DFT (PBE) predicts that AuLi5Cl6 (space group R3, no. 146) (+2.4% uniaxial deformation along [0001], cell otherwise fixed) (remark: doubtful) has an orientationally averaged effective hole mass (harmonic average) of 3.819 m0.
WC gives K4SnS4 (space group P-43m, no. 215) (+1.5% (001) biaxial strain) (remark: doubtful) an orientationally averaged effective hole mass (harmonic average) of 6.089 m0.
DFT (PBE) gives Ca2TiPtO6 (space group C2/m, no. 12) (+1% (010) biaxial strain) (remark: doubtful) an orientationally averaged effective hole mass (harmonic average) of 2.973 m0.
DFT (PBEsol) gives Y2ScInN4 (space group I-4m2) an orientationally averaged effective hole mass (harmonic average) of 0.408 m0.
DFT (PBEsol) predicts that La2YLuO6 (space group P3m1, no. 156) (remark: doubtful) has an orientationally averaged effective hole mass (harmonic average) of 1.134 m0.
r²SCAN+D3(BJ)-ATM predicts that Mg2CdZn2O5 (space group Imm2, no. 44) (remark: doubtful) has an orientationally averaged effective hole mass (harmonic average) of 0.973 m0.
DFT (PBEsol) predicts that barium aluminum tantalate (space group P4/mmm, no. 123) (remark: doubtful) has an orientationally averaged effective hole mass (harmonic average) of 1.341 m0.
DFT (PBE) gives rutile zinc fluoride (space group P42/mnm, no. 136) (+0.8% (001) biaxial strain) (remark: doubtful) an orientationally averaged effective hole mass (harmonic average) of 1.721 m0.
GFN1-xTB (tight binding) predicts that a nanosheet of ordered W0.5Mo0.5S2 (uniaxial strain of +0.75% parallel to the shortest primitive vector) has an orientationally averaged effective hole mass (harmonic average) of 1.137 m0, an energy difference ΔE with respect to the unstrained lattice of 0.509 meV atom⁻¹ and an in-plane uniaxial stress (+ tensile, − compressive) of 0.698 N/m.
revTPSS gives CaSrZr2O6 (space group P4/mmm, no. 123) (remark: doubtful) an orientationally averaged effective hole mass (harmonic average) of 1.242 m0.
r²SCAN+D3(BJ) gives In6P5As (space group C222, no. 21) (+2.4% (001) biaxial strain, out-of-plane dimension fixed) an orientationally averaged effective hole mass (harmonic average) of 0.104 m0.
DFT (PBE) gives Mg4Cd4S5Se3 (space group R3m, no. 160) (using the Mg4Zn4S5Se3 cell parameters) an orientationally averaged effective hole mass (harmonic average) of 0.447 m0.
DFT (PBEsol) gives a sheet of MgBr2 an orientationally averaged effective hole mass (harmonic average) of 1.265 m0.
DFT (r2SCAN) predicts that Cd3SSeTe (space group P3m1, no. 156) has an orientationally averaged effective hole mass (harmonic average) of 0.277 m0.
DFT-LDA predicts that lanthanum yttrium oxide (space group P-3m1, no. 164) (-1.6% (0001) biaxial strain) has an orientationally averaged effective hole mass (harmonic average) of 6.223 m0, an energy difference ΔE with respect to the unstrained lattice of 6.347 meV atom⁻¹ and an average in-plane normal stress (+ tensile, − compressive) of -4.623 GPa.
DFT (PBE) predicts that potassium phosphide (space group P63/mmc, no. 194) (remark: doubtful: the gap is so narrow that the bands may be inverted) has an orientationally averaged effective hole mass (harmonic average) of 1.628 m0.